compound & case & method & remark & E_elec(products) − E_elec(reactants) [eV] & Gibbs free energy of reaction at 200 °C and 1 bar partial pressure of each gas [eV] & Gibbs free energy of reaction at 300 °C and 1 bar partial pressure of each gas [eV] & Gibbs free energy of reaction at 400 °C and 1 bar partial pressure of each gas [eV] \\
\hline
reaction Ru(tmm)(CO)3(g) + 11 H2O(g) → Ru(s) + 7 CO2(g) + 14 H2(g) & tmm: trimethylenemethane & RPBE//rev-vdW-DF2 & this method missed its lab check, putting depositions too far uphill & 3.33 & -3.52 & -4.44 & -5.40 \\
the reaction Ir(CH2CHCH2)3(g) + 51/2 O3(g) → Ir(s) + 9 CO2(g) + 51/2 O2(g) + 15/2 H2O(g) & - & rev-vdW-DF2 & this method missed its lab check, putting depositions too far uphill & -88.22 & -98.45 & -100.68 & -102.86 \\
reaction MoOF4(g) + 2 H2O(g) → Mo(s) + 3/2 O2(g) + 4 HF(g) & - & r²SCAN+rVV10//rev-vdW-DF2 & this method missed its lab check, putting depositions too far uphill & 8.70 & 6.97 & 6.64 & 6.31 \\
reaction Co(iPr-dad)2(g) + 2 SiH2I2(g) → CoSi2(s) + 2 CH3CH(CH3)NCCHNC(CH3)CH3(g) + 4 H2(g) + 4 I(g) & iPr-dad: 1,4-diisopropyl-1,4-diazabutadiene & r²SCAN+rVV10//rev-vdW-DF2 & this method missed its lab check, putting depositions too far uphill & 9.88 & 5.07 & 4.18 & 3.29 \\
reaction 7/12 TaSi2(s) + SiH3N(CH3)2(g) → 1/4 Si3N4(s) + 17/12 SiC(s) + 7/12 TaC(s) + 9/2 H2(g) & - & RPBE//rev-vdW-DF2 & not checked against measurements & -0.68 & -2.96 & -3.29 & -3.63 \\
reaction Rh(EtCp)(CO)2(g) + 41/2 O3(g) → Rh(s) + 9 CO2(g) + 41/2 O2(g) + 9/2 H2O(g) & - & rev-vdW-DF2 & this method missed its lab check, putting depositions too far uphill & -70.02 & -78.05 & -79.81 & -81.52 \\
the reaction Ni(dmap)2(g) + 2/3 Si3H8(g) → NiSi2(s) + CH3N(CH3)CH2C(CH3)O(g) + CH3CHCH2(g) + CH3NCH2(g) + 8/3 H2(g) + H2O(g) & dmap: 1-dimethylamino-2-propoxide & r²SCAN+rVV10//rev-vdW-DF2 & this method missed its lab check, putting depositions too far uphill & 0.39 & -3.74 & -4.51 & -5.28 \\
reaction 7 Al(CH3CH(CH2)CH3)3(g) + TiCl4(g) → Al3Ti(s) + 4 Al(CH3CH(CH2)CH3)2Cl(g) + 13 CH3C(CH2)CH3(g) + 13/2 H2(g) & - & RPBE//rev-vdW-DF2 & this method missed its lab check, putting depositions too far uphill & 4.33 & -8.56 & -10.86 & -13.17 \\
the reaction Ru(C6H6)(chd)(g) + 3 [Al(N(CH3)2)3]2(g) → RuAl6(s) + chd(g) + C6H6(g) + 17/2 HN(CH3)2(g) + 19/2 CH3NCH2(g) + 1/2 H2(g) & chd: 1,3-cyclohexadiene & optB88-vdW//rev-vdW-DF2 & this method missed its lab check, putting depositions too far uphill & 19.98 & 5.39 & 2.61 & -0.15 \\
reaction CoH(PF3)4(g) + 3/2 SiH3Cl(g) → CoSi(s) + 1/2 SiHCl3(g) + 4 PF3(g) + 5/2 H2(g) & - & rev-vdW-DF2 & this method missed its lab check, putting depositions too far uphill & 0.62 & -2.74 & -3.37 & -3.99 \\
reaction 1/2 Ni2Si(s) + Si2Cl6(g) → NiSi(s) + 3/2 SiCl4(g) & - & optB88-vdW//rev-vdW-DF2 & not checked against measurements & -0.21 & -0.47 & -0.51 & -0.55 \\
reaction NbCp(CO)4(g) + 2 SiH4(g) → NbSi2(s) + 5/2 C2H2(g) + 4 CO(g) + 4 H2(g) & - & r²SCAN+rVV10//rev-vdW-DF2 & this method missed its lab check, putting depositions too far uphill & 7.77 & 2.28 & 1.25 & 0.22 \\
reaction 4 IrAl(s) + IrH(PF3)4(g) → 4 AlF3(s) + 2 Ir2P(s) + IrP2(s) + 1/2 H2(g) & - & RPBE//rev-vdW-DF2 & this method missed its lab check, putting depositions too far uphill & -12.23 & -10.84 & -10.55 & -10.26 \\
reaction Mo(C6H6)2(g) + 2 SiH3CH3(g) → MoSi2(s) + 2 C6H6(g) + C2H2(g) + 5 H2(g) & - & RPBE//rev-vdW-DF2 & this method missed its lab check, putting depositions too far uphill & 0.64 & -2.72 & -3.31 & -3.91 \\